First-principles data

trigonal Mg3SeTe2 (P3m1, #156), +1% biaxial strain in the (0001) plane; LDA; energy difference ΔE with respect to the unstrained lattice: 1.477 meV/atom; average in-plane stress (tensile positive): 0.726 GPa
FeCo3PtNi3 (P4mm), +2% uniaxial strain along [001]; EAM (force field); energy difference ΔE with respect to the unstrained lattice: 0.931 meV/atom; uniaxial stress σ (positive in tension): 1.405 GPa
B3 aluminum antimonide, -1.2% biaxial strain in the (001) plane; GGA-PBE; energy difference ΔE with respect to the unstrained lattice: 2.236 meV/atom; average in-plane stress (tensile positive): -0.985 GPa
monoclinic ZrSe3 (zirconium triselenide) (P2_1/m, #11), +2% uniaxial strain along [010], other dimensions held; GFN1-xTB (tight binding); energy difference ΔE with respect to the unstrained lattice: 2.886 meV/atom; uniaxial stress σ (positive in tension): 2.097 GPa
CdZnSeTe (P3m1), +0.5% biaxial strain in the (0001) plane; GGA-PBE; energy difference ΔE with respect to the unstrained lattice: 0.345 meV/atom; average in-plane stress (tensile positive): 0.365 GPa
CdHgZnS3 (Imm2), +6.75% shear strain between [001] and [100]; PET-MAD-S 1.6 (machine-learned potential); energy difference ΔE with respect to the unstrained lattice: 9.687 meV/atom; τ_shear: 1.947 GPa
orthorhombic Ta3Mo5 (Pmmm, #47), +1.5% biaxial strain in the (010) plane; EAM (force field); energy difference ΔE with respect to the unstrained lattice: 8.464 meV/atom; average in-plane stress (tensile positive): 5.359 GPa
VCrCl6, two-dimensional crystal, +1% uniaxial strain in its plane, at right angles to a shortest lattice vector, other dimensions held; PET-OMat-S (machine-learned potential); energy difference ΔE with respect to the unstrained lattice: 0.420 meV/atom; σ_2D (uniaxial, tensile positive): 0.322 N/m